Computed values

r²SCAN predicts that orthorhombic perovskite GdGaO<sub>3</sub> has an ε<sub>misfit</sub> on Ge(001) (best simple lattice match) of 5.4 %.